Compound & Case & Theory & Remark & Energy of the initial state relative to the neutral dangling bond alone, H2 in the gas and a hole at the valence edge of Si [eV] & Energy of the final state relative to the neutral dangling bond alone, H2 in the gas and a hole at the valence edge of Si [eV] \\
\hline
Si$_2$N$_2$O/Si(001) & Si dangling bond (backed by three Si, a centre of the Pb family) near the interface, 0.8 Å into the Si from interface 1, total charge +1, reaction: among the atoms of Si-H + H in a bond of the channel, a step that breaks Si-H and forms Si-Si and H-H & HISS & one path at one site in one model; the H2 is bound to the site; the same calculation in HSE06 missed its lab check & -0.72 & -0.03 \\